With HSE06+rVV10 on r²SCAN+rVV10 geometries, we obtain for one Cr atom on free-standing monolayer 1H-MoS2 with O in place of one S of the upper face (remark: not checked against measurements; the path crosses beside the opening; assumes that the spin changes freely) an E_b(top→bottom) through the sheet, referenced to the landing site of 3.61 eV, a bottom-to-top penetration barrier (E_b) from the as-landed adsorbed state of 3.53 eV and a permeation barrier across the sheet, referenced to the lowest-energy site of 3.77 eV.
With r²SCAN+rVV10, we obtain for one W adatom on freestanding perfect 1H-WSe₂ monolayer with the in-plane lattice expanded by 2% biaxially (remark: not checked against measurements; the top is a crossing of two electronic states; a trap on the path costs more to leave; assumes that the spin changes freely) an energy barrier for passing through the monolayer from the landing site of 0.33 eV.
Calculations on one antimony atom on an unsupported, defect-free monolayer of 1H-MoTe₂ with HSE06+rVV10 on r²SCAN+rVV10 geometries (remark: not checked against measurements) yield an energy barrier for passing through the monolayer from the landing site of 2.40 eV.
Calculations on a single Ir adatom on suspended single-layer 1H-MoS₂ in which one vertical S pair is replaced by O with HSE06+rVV10 on r²SCAN+rVV10 geometries (remark: not checked against measurements) yield an energy barrier for passing through the monolayer from the landing site of 2.55 eV.
Calculations on 1T-SnS₂ monolayer, free-standing, with adjacent upper-face and lower-face S vacancies at minimum separation and one Ga atom with HSE06+rVV10 on r²SCAN+rVV10 geometries (remark: not checked against measurements; may not be converged) yield an energy barrier for passing through the monolayer from the landing site of 0.43 eV.
Calculations on one Li atom adsorbed on a freestanding 1H-MoS₂ monolayer bearing one upper-surface V_S, at 4% biaxial tension with RPBE on r²SCAN+rVV10 geometries (remark: not checked against measurements; assumes that the spin changes freely) yield an E_b(top→bottom) through the sheet, referenced to the landing site of 3.69 eV and a bottom-to-top penetration barrier (E_b) from the as-landed adsorbed state of 3.67 eV.
With r²SCAN+rVV10, we obtain for one Ag atom on free-standing monolayer 1H-WS2 with O in place of one S of the upper face (remark: not checked against measurements) an E_b(top→bottom) through the sheet, referenced to the landing site of 7.11 eV and a bottom-to-top penetration barrier (E_b) from the as-landed adsorbed state of 7.05 eV.
With HSE06+rVV10 on r²SCAN+rVV10 geometries, we obtain for one Rh adatom on freestanding perfect 1H-MoS₂ monolayer with the in-plane lattice expanded by 4% biaxially (remark: not checked against measurements) an energy barrier for passing through the monolayer from the landing site of 1.58 eV.